DFT results

r2SCAN meta-GGA gives the 99Ru Mössbauer spectrum of FeRu2Al3 in P4/mmm a δIS (Ru, rel. to Ru metal) of -0.42 mm/s, a quadrupole coupling eQV_zz at the Ru site of -0.14 mm/s, an electric field gradient (EFG) Vzz at ruthenium nuclei of -1.77 ×10²¹ V/m² and an asymmetry parameter η of the Ru EFG tensor of 0.67. r2SCAN meta-GGA predicts that Sc5Mg2RuRh2 in P4/mbm has an imaginary dielectric function ε2 (interband only) at 0.5 eV of 102, an imaginary dielectric function ε2 (interband only) at 0.75 eV of 65, an imaginary dielectric function ε2 (interband only) at 1 eV of 46, an imaginary dielectric function ε2 (interband only) at 1.25 eV of 36, an imaginary dielectric function ε2 (interband only) at 1.5 eV of 25 and an imaginary dielectric function ε2 (interband only) at 2 eV of 16. r²SCAN+U gives CaGe2VO7 in C2 an electron effective mass at 9° from c* of 5.5 mₑ, an effective mass of electrons along the crystallographic b axis of 12 mₑ and an electron effective mass in a direction tilted 9 degrees from the a axis of 14 mₑ. r2SCAN meta-GGA gives Y3Ga5HfO14 in P321 an electron DOS effective mass of 0.41 mₑ, an effective DOS Nc (T = 300 K) of 6.6e+18 per cm³, an energy separation between the two lowest conduction bands of 1.43 eV, a hole eff. mass of 4.5 mₑ, a valence-band density-of-states effective mass of 11 mₑ and a VB effective density of states at room temperature of 9.3e+20 per cm³.